Computed values

r2SCAN shifted to the HSE06 gap predicts that RbBaScSi3O9 (P21/c) has a refractive index at 589 nm (at 12° from c) of 1.69, a refractive index at 589 nm (at 43° from a) of 1.69 and a refractive index at 589 nm (along b) of 1.71. r2SCAN shifted to the HSE06 gap gives NaGeNbO5 (P2_1/c) a refractive index at 589 nm (nearly perpendicular to the bc plane) of 1.92, a refractive index at 589 nm (along b) of 1.92 and a refractive index at 589 nm (at 8° from c) of 2.01. r2SCAN shifted to the HSE06 gap predicts that Na2Nb2SeS3 (P3m1) has a refractive index at 589 nm (across c) of 4.87 and a refractive index at 589 nm (along c) of 3.18. r2SCAN+rVV10 shifted to the HSE06 gap gives Tl2ThCl6 (P2_1/c) a refractive index at 589 nm (at 25° from a) of 1.93, a refractive index at 589 nm (along b) of 1.93 and a refractive index at 589 nm (at 59° from c) of 1.94. r2SCAN+rVV10 shifted to the HSE06 gap gives alumohydrocalcite (CaAl2(CO3)2(OH)4·4H2O) a refractive index at 589 nm (perpendicular to the ac plane) of 1.51, a refractive index at 589 nm (at 6° from a) of 1.59 and a refractive index at 589 nm (nearly perpendicular to the ab plane) of 1.61. r2SCAN+rVV10 shifted to the HSE06 gap predicts that Rb2CdU3S8 (R3m) has a refractive index at 589 nm (across c) of 3.30 and a refractive index at 589 nm (along c) of 1.99. r2SCAN+U shifted to the HSE06 gap predicts that BaMn2O4 (P2_1/m) has a refractive index at 589 nm (along b) of 1.93, a refractive index at 589 nm (perpendicular to the ab plane) of 2.12 and a refractive index at 589 nm (along a) of 2.21. r2SCAN shifted to the HSE06 gap predicts that VO2F (P1) has a refractive index at 589 nm (at 41° from b) of 2.15, a refractive index at 589 nm (at 3° from a) of 2.34 and a refractive index at 589 nm (at 28° from c) of 2.63.